Simulation summary

When rhombohedral ordered InGa0.5Al0.5S3 [R3] is calculated with DFT-PBE, the m_e* is 0.09 m₀.
We ran LDA+U on monoclinic HfGeO4 [C2/m] and found that its m_e* is 0.48 m₀.
When cubic CoPdCuIn [F-43m] (on the lattice of CoNiCuIn) is calculated with DFT (r2SCAN), the mean carrier speed at the Fermi energy is 6.052 10⁵ m/s and the largest on-site spin moment is 1.672 μ_B.
When AsAlO3 [R3m] is calculated with DFT-PBE, the E_f is -2.0 eV atom⁻¹.